{"formula": "Sc-Pt-Sn compound ScPtSn", "sg": "P-62c", "xc": "r2SCAN", "D(EF) [per eV per atom]": 0.43}
{"formula": "K4W2OCl10", "sg": "I4/mmm", "xc": "r2SCAN+U+rVV10", "compression modulus [GPa]": 20}
{"formula": "SrHAt", "sg": "P4/nmm", "xc": "r2SCAN+rVV10", "main component Vzz of the EFG tensor at Sr [×10²¹ V/m²]": 3.57, "Sr-site field-gradient asymmetry parameter": 0.00, "magnitude of the Sr quadrupole coupling constant [MHz]": 26.3, "highest Sr NQR frequency [MHz]": 4.38, "main component Vzz of the EFG tensor at H [×10²¹ V/m²]": -0.066, "H-site field-gradient asymmetry parameter": 0.00}
{"formula": "zirconium copper germanide (Zr4CuGe)", "sg": "I422", "xc": "r2SCAN", "ρλ figure of merit along the worst transport axis [×10⁻¹⁶ Ω m²]": 17.3}